Computed values

crystal  symmetry  case  theory  result
Np  P4/nmm  (100) surface, 11.4 Å film  MS-B86bl  workfunction 3.4 eV
Al3Fe8Sc  No. 156  -  DFT-PBEsol  mean density of states in a window of roughly ±0.4 eV centred on EF 1.081 states/eV per atom; spin polarization near the Fermi level -1.39 %; maximum local spin moment 1.218 μB